Computed values

Sn<sub>2</sub>PdSc (No. 123) | r2SCAN | average Bader charge of Sc: 1.46 e | average Bader charge of Pd: -0.80 e | average Bader charge of Sn: -0.33 e
Na2BeSe2 (Ibam) | r2SCAN | average Bader charge of Na: 0.85 e | average Bader charge of Be: 1.63 e | average Bader charge of Se: -1.67 e
InIrCa<sub>4</sub> (No. 2) | r2SCAN | average Bader charge of Ca: 1.23 e | average Bader charge of Ir: -2.23 e | average Bader charge of In: -2.69 e
C<sub>2</sub>H<sub>5</sub>N<sub>3</sub>NaO<sub>4</sub>PS (No. 2) | r2SCAN+rVV10 | average Bader charge of S: -1.09 e
Zn<sub>2</sub>CuPd<sub>4</sub>Y (No. 166) | r2SCAN | average Bader charge of Y: 1.74 e | average Bader charge of Pd: -0.66 e | average Bader charge of Cu: 0.22 e | average Bader charge of Zn: 0.34 e
Ru<sub>18</sub>Fe<sub>2</sub>Ti<sub>9</sub>B<sub>8</sub> (No. 127) | r2SCAN | average Bader charge of Ti: 1.49 e | average Bader charge of Fe: 0.56 e | average Bader charge of Ru: -0.69 e | average Bader charge of B: -0.26 e
Ta4VMo5 (P4/mmm) | r2SCAN | average Bader charge of Ta: 0.55 e | average Bader charge of V: 0.67 e | average Bader charge of Mo: -0.58 e
Zn<sub>5</sub>AgBa<sub>6</sub> (No. 65) | r2SCAN | average Bader charge of Ba: 1.06 e | average Bader charge of Ag: -1.15 e | average Bader charge of Zn: -1.04 e
Ba<sub>4</sub>SbP (No. 123) | r2SCAN+rVV10 | average Bader charge of Ba: 1.10 e | average Bader charge of Sb: -2.21 e | average Bader charge of P: -2.08 e
PtRh<sub>5</sub>Ni<sub>2</sub> (No. 139) | r2SCAN | average Bader charge of Ni: 0.33 e | average Bader charge of Rh: -0.05 e | average Bader charge of Pt: -0.42 e
RhCoTiSi (No. 216) | r2SCAN | average Bader charge of Ti: 1.44 e | average Bader charge of Co: -0.19 e | average Bader charge of Rh: -1.23 e | average Bader charge of Si: -0.02 e
Np<sub>2</sub>RbSbS<sub>8</sub> (No. 8) | r2SCAN+rVV10 | average Bader charge of Rb: 0.82 e | average Bader charge of Np: 2.02 e | average Bader charge of Sb: 1.26 e | average Bader charge of S: -0.76 e
Cu<sub>4</sub>Mg<sub>3</sub>P<sub>4</sub> (No. 71) | r2SCAN | average Bader charge of Mg: 1.67 e | average Bader charge of Cu: 0.10 e | average Bader charge of P: -1.35 e
ThLaN<sub>2</sub> (No. 166) | r2SCAN | average Bader charge of La: 1.58 e | average Bader charge of Th: 2.19 e | average Bader charge of N: -1.88 e
Sc3CoGa3Sn2 (P-62m) | r2SCAN | average Bader charge of Sc: 1.48 e | average Bader charge of Co: -0.96 e | average Bader charge of Ga: -0.25 e | average Bader charge of Sn: -1.36 e
KInTe<sub>2</sub>O<sub>6</sub> (No. 62) | r2SCAN | average Bader charge of K: 0.87 e | average Bader charge of In: 2.06 e | average Bader charge of Te: 2.29 e | average Bader charge of O: -1.25 e